Calculations on La3CoBi in Pm-3m with r²SCAN+rVV10 yield an electrons per atom (filled shells, La 5d) of 2.2, a band centre from the Fermi level (filled shells, La 5d) of -2.16 eV, an electrons per atom (filled shells, La 4f) of 0.2, a band centre from the Fermi level (filled shells, La 4f) of -1.69 eV, an electrons per atom (filled shells, Co 3d) of 7.9 and a band centre from the Fermi level (filled shells, Co 3d) of -2.47 eV.